Computed values

crystal	space group	system	functional	remark	result
a shorted capacitor of wurtzite Al0.67Sc0.33N (0001) between Mo(110) electrodes	-	8 cation planes thick, ordered alloy with zigzag chains of the rarer cation, bcc Mo strained to fit the film, abrupt single-domain model, with 1/3 N added for each outermost cation at its top interface, polarized away from the top interface, at the interface that the polarization points toward	r2SCAN+rVV10	not checked against measurements; an electrode reconstructed	distance between the film's outermost cation plane and the first electrode plane 2.59 Å; vertical buckling in the electrode's terminating layer at the interface 0.42 Å; electrode Bader charge (half nearest the interface) -3.20 e/nm²; Bader atomic charge averaged over the film's outermost N atoms -2.21 e; maximum height of the film's N atoms above its outermost cation plane -0.31 Å
ordered AlSb$_{0.125}$As$_{0.875}$	#216	Te$_{\mathrm{As}}$ center, ordered alloy, 24g site, CN = 4 (Al), mean bond 2.47 Å	DD-RSH-CAM	a further charge may be stable; this method missed its lab check	maximum stable charge state 1 e; minimum stable charge state 0.00 e
the reaction Si3H8* → SiH3SiHSiH3* + H* on Ni/Si-terminated NiSi(111) precovered with 0.6 iPr-dad per nm²	-	1.54 nm² cell, iPr-dad: 1,4-diisopropyl-1,4-diazabutadiene	r2SCAN+rVV10//rev-vdW-DF2	not checked against measurements; an adsorbed state may be short-lived	reaction energy at infinite separation of the adsorbed species -1.57 eV
a-Si$_{4}$O$_{5}$N$_{2}$	-	reaction Si-N + H2 → Si-H + H-N of one molecule with one Si-N bond, one representative scissile bond of 1.74 Å making angles of 115° and 126° at N, first shells: 2 O and 2 N around the attacked Si, 3 Si around the leaving N	r2SCAN+rVV10	not checked against measurements; a learned potential made the glass	encounter complex energy relative to the infinitely separated molecule and glass 0.01 eV
amorphous In-Ga oxide (In:Ga = 1:5)	-	Ga atom (bonded to 5 O; 3.56 Å from the defect) at an O vacancy (charge +2; the missing O was bonded to 3 Ga; nearest metals Ga at 1.6 Å, Ga at 2.4 Å, Ga at 3.1 Å, In at 3.3 Å and Ga at 3.6 Å)	r²SCAN	not checked against measurements; a learned potential made the glass; includes a lasting rearrangement of the glass; without the cell's charged background, about 0.2 eV higher per unit of positive charge; with the core hole its sign may differ	initial-state Ga 1s core-level binding energy shift relative to the Ga average in the defect-free film 0.08 eV; initial-state Ga 1s core-level binding energy shift relative to the same atom in the defect-free structure -0.07 eV
amorphous In-Ga-Zn oxide (In:Ga:Zn = 3:1:1)	-	In atom (bonded to 5 O; to 6 O without the defect; 2.82 Å from the defect) at interstitial H (charge -1; as H on metal; nearest metals In at 1.8 Å, In at 2.2 Å, In at 2.8 Å, Ga at 3.6 Å and In at 3.6 Å)	LAK on r2SCAN geometries	such values missed their lab check, which had only other elements; a learned potential made the glass; the structure isn't a minimum in HSE06; usually not the lowest form at this charge; includes a lasting rearrangement of the glass	nuclear quadrupole interaction constant C_Q(¹¹⁵In) 333 MHz
wurtzite GaN	P63mc	F on N's site next to Mg on Ga's site, charge 0, spin 1/2, about C1 symmetry, nucleus: F with 1 Mg at 1.99 Å and 2 Ga at 2.02 to 2.03 Å, part of the defect, 2.69 Å from the atom with the most spin	PBEsol on HSE06 geometries	this charge is never the stable one	spin density integrated over the atom's Voronoi cell 0.118 electrons
single copper adatom at a close-packed step of V(110)	-	-	GGA-PBEsol	the same calculation in r2SCAN+rVV10 missed its lab check on metal adatoms	atomic adsorption energy at the ascending step edge, relative to the free atom (negative if bound) -4.302 eV
SnS-type SiGeSeTe monolayer with an upper Si–Te sublayer and a lower Ge–Se sublayer	-	undisplaced configuration, lattice relaxed independently	GGA-PBEsol	not checked against measurements; the gap closes, so it's sensitive to the k-mesh	E − E$_{polar}$ 21.47 meV per 4-atom cell
monoclinic HfO$_{2}$	#14	W$_{\mathrm{Hf}}$–Sc$_{\mathrm{Hf}}$ pair, charge 0, spin 1/2, about C1 symmetry, nucleus: Hf with 7 O at 2.04 to 2.29 Å, 3.39 Å from the atom with the most spin	r2SCAN on HSE06 geometries	hardly checked against measurements for such a metal; the isotropic part lacks core polarization	¹⁷⁷Hf Fermi contact hyperfine interaction 5.05 MHz; ¹⁷⁷Hf anisotropic hyperfine parameter b (A∥ = a + 2b) 0.68 MHz
ZnF$_{2}$ (110) with one ZnF$_{2}$ unit added	-	ligand transfer F* + AlCl(CH3)2 → CH3* + AlFCl(CH3), which hands CH3 to the added Zn atom (originally bonded to 5 F), 1.65 nm² supercell	HSE06-D3(BJ)//r2SCAN+rVV10	not checked against measurements; a surface atom is also pulled from its site	E$_{rxn}$, isolated reactants to isolated products -0.78 eV; final-state energy before desorption, relative to the separated reactants -2.75 eV; E$_{des}$(product) 1.97 eV
unfunctionalized (0001) face of hexagonal La$_{2}$O$_{3}$	-	C atom (bonded to H, N and C; one of 2 alike) of intact adsorbed pyridine, surface concentration Γ = 0.83 nm⁻²	r2SCAN ΔSCF on r2SCAN+rVV10 geometries	its lab check passed, but had no case like this; a little less sure, as it converged slowly	C 1s core-level binding energy (CLBE, from the surface's pre-adsorption vacuum level, aligned to one measured peak) 291.02 eV